crystal & system & theory & remark & result \\
\hline
ionization equilibrium C₂H₅NO₂ ⇌ H⁺ + C₂H₄NO₂⁻ (aqueous) & ligand, in any protonation state: acetohydroxamate & ωB97M-V/C-PCM//B3LYP-D4 with no outer waters and a literature proton hydration energy & the same calculation in ωB97M-V/SMD missed its lab check & acid dissociation exponent at 25 °C 17.8 \\
H⁺ release from [Cu(NH₃)₃(H₂O)₂]²⁺ yielding [Cu(NH₃)₃(OH)]⁺ + H₂O in water & - & ωB97M-V/C-PCM//B3LYP-D4 with no outer waters and a literature proton hydration energy & the same calculation in ωB97M-V/SMD missed its lab check & acid dissociation exponent at 25 °C 6.5 \\
ionization of neutral CeF₃(H₂O)₃ in water yielding the CeF₃(OH)⁻ anion, H⁺ and 2 H₂O & - & ωB97M-V/SMD//B3LYP-D4 with no outer waters and a literature proton hydration energy & this method missed its lab check; the method's mean absolute error on like measurements is 4.1 log units & acid dissociation exponent at 25 °C 12.7; standard free energy of reaction (ΔG°_r, 25 °C) 72.4 kJ/mol \\
aqueous acid–base equilibrium [Sb(OH)₅(H₂O)] ⇌ H⁺ + [Sb(OH)₆]⁻ & - & ωB97M-V/SMD//B3LYP-D4 with 12 explicit outer waters plus a DLPNO-CCSD(T) correction found without them & the same calculation in ωB97M-V/SMD missed its lab check; the method's mean absolute error on like measurements is 1.9 log units & acid dissociation exponent at 25 °C 3.6 \\